YPtAs (10-13) (P6_3/mmc, hexagonal) / DFT-r2SCAN / specific surface energy 1.23 J m-2
Sn2(OH)Cl2F3 (P1) / r²SCAN+rVV10 / bulk modulus B 26 GPa
γ′-Fe3PtN / DFT-r2SCAN / max. atomic moment 2.66 μB / net magnetization 1.79 T / modulus of the electron spin polarization P(E_F) 71 % / min(E_non-FM) − E_FM 92 meV per magnetic atom; vs lab value: saturation moment per atom = 1.55 μB
Fe6Ni7Al14 (R-3, rhombohedral) / DFT-r2SCAN / E_f -0.46 eV per atom
PtGe2Te2I4 (P-3m1, trigonal) / DFT-HSE06 / theoretical direct band gap 1.04 eV / theoretical band gap including spin-orbit coupling 0.72 eV
AgHfF7 (001) (P2_1, monoclinic) / r²SCAN+rVV10 (remark: a learned potential puts a cut that couldn't be used 0.06 J/m² lower) / ionisation energy I at the semilocal level 9.78 eV / χ (semilocal DFT) 8.68 eV
RbK2VO4 (Pnma), (011) surface / DFT-r2SCAN / specific surface energy 0.38 J m-2
KMg2InO4 (P2/m, monoclinic) / r²SCAN+rVV10 / volume 11.7 Å³/atom